## acetic acid adsorbed on amorphous HfO2 with 6.7 OH per nm², coverage 0.84 per nm², intact
RPA@PBEsol//r2SCAN+rVV10 results
remark: not checked against measurements; one small patch, and a learned potential made the glass
electronic adsorption energy ΔE<sub>ads</sub>, exothermic negative: -1.08 eV

## atomic N adsorbed on Mo(110), with half a layer of O in threefold hollows (2×1), coverage 0.89 per nm²
RPA@PBEsol//r2SCAN+rVV10 results
remark: not checked against measurements
electronic adsorption energy ΔE<sub>ads</sub>, exothermic negative: -5.66 eV

## HCl on fluorinated α-Al<sub>2</sub>O<sub>3</sub>(0001) with 15.3 bridging F/nm², coverage 0.73 per nm², intact
RPBE-D3//r2SCAN+rVV10 results
remark: not checked against measurements
electronic adsorption energy ΔE<sub>ads</sub>, exothermic negative: -0.17 eV

## trisilylamine adsorbed on dried amorphous SiO2, with strained, exposed Si and 1.4 free OH per nm², coverage 0.69 per nm², intact
RPBE-D3//r2SCAN+rVV10 results
remark: the same calculation in r2SCAN+rVV10 missed its lab check; one small patch, and a learned potential made the glass; the surface is metastable, as it has a lower form; at best metastable, as a reacted form is lower in r2SCAN+rVV10
electronic adsorption energy ΔE<sub>ads</sub>, exothermic negative: -1.03 eV

## C<sub>2</sub>H<sub>6</sub> on H-terminated Si(111), all top-layer Si dangling bonds capped by H, coverage 0.87 per nm², intact
HSE06-D3//r2SCAN+rVV10 results
remark: not checked against measurements
electronic adsorption energy ΔE<sub>ads</sub>, exothermic negative: -0.20 eV

## atomic O adsorbed on β-Si3N4(0001) with 6.0 Si-H and 6.0 NH per nm², coverage 0.67 per nm²
RPBE-D3//r2SCAN+rVV10 results
remark: not checked against measurements; at best metastable, as a reacted form is lower in r2SCAN+rVV10; a bond of the surface opens
electronic adsorption energy ΔE<sub>ads</sub>, exothermic negative: -2.52 eV
adsorption energy per half O<sub>2</sub> molecule consumed, free O<sub>2</sub> as reference: 0.38 eV

## SiH<sub>3</sub>(NiPr<sub>2</sub>)/Ge(100)-(2×1)-H (one H bonded to each dimer atom), coverage 0.78 per nm², intact
rev-vdW-DF2//r2SCAN+rVV10 results
remark: not checked against measurements
electronic adsorption energy ΔE<sub>ads</sub>, exothermic negative: -0.44 eV

## SiF<sub>4</sub>* on Si-terminated C54-TiSi<sub>2</sub>(111)
rev-vdW-DF2 results
remark: this method missed its lab check
adsorbate binding energy (negative = attractive): -0.19 eV
ΔE<sub>f</sub> (vs. HF(g), SiH<sub>4</sub>(g), H<sub>2</sub>(g)): -5.35 eV

## HCOOH* on CO-precovered Ru(0001), 5.9 CO nm⁻², 1.02 nm² cell
RPBE//rev-vdW-DF2 results
remark: the same calculation in rev-vdW-DF2 missed its lab check on clean surfaces
adsorbate binding energy (negative = attractive): 0.37 eV
coverage-induced change in adsorption energy from the clean surface (positive if weaker): 0.55 eV

## Ru(EtCp)2 adsorbed on bare Ir(111), coverage 0.98 per nm², intact
vdW-DF2 results
remark: the same calculation in r2SCAN+rVV10 missed its lab check; partly dissociated, with a bond stretched by over 18%; at best metastable, as a reacted form is lower in r2SCAN+rVV10
electronic adsorption energy ΔE<sub>ads</sub>, exothermic negative: -0.91 eV

## Si<sub>2</sub>Cl<sub>6</sub> on the Si/Ti-terminated (0001) surface of Ti<sub>5</sub>Si<sub>3</sub>
RPBE//rev-vdW-DF2 results
remark: the same calculation in rev-vdW-DF2 missed its lab check; the program warned about an electronic state; some starts fell apart, so it may be short-lived
adsorbate binding energy (negative = attractive): 0.40 eV
ΔE<sub>f</sub> (vs. HCl(g), SiH<sub>4</sub>(g), H<sub>2</sub>(g)): -3.62 eV